First-principles data

Within SevenNet-0 (machine-learned potential), MgZr6Bi2 [P-62m] is found to have a bulk modulus of 93 GPa.
Within DFT (PBEsol), SrPdP [P63/mmc] is found to have a bulk modulus of 83 GPa.